DFT results

Task: estimate the r2SCAN+rVV10 with HSE06 band edges result for C2/c ZnSiO3(110) on F-43m AlP(110).
Answer: valence-band edge of ZnSiO3 above that of AlP -2.44 eV and conduction-band edge of ZnSiO3 above that of AlP 0.84 eV